{"compound": "α-cristobalite SiO₂(101) surface with 4.9 single silanol groups/nm²", "system": "reaction O-Ta(NMe2)4* + H2 → O-TaH(NMe2)3* + HNMe2 (co-reactant's ligand exchange; following O-H* + Ta(NMe2)5 → O-Ta(NMe2)4* + HNMe2; the grafted Ta is bonded to one O of the surface), simulation box cross-sectional area: 1.63 nm2", "method": "r2SCAN+rVV10", "remark": "not checked against measurements", "adsorption energy before reaction (negative if bound) [eV]": -0.05, "reaction energy (from the separated reactants to the separated products) [eV]": 0.85, "reaction energy (from the separated reactants to the separated products, at the best site found) [eV]": 0.64, "reaction energy (from the separated reactants to the adsorbed products, before desorption) [eV]": -0.23, "desorption energy of the gaseous product [eV]": 1.08}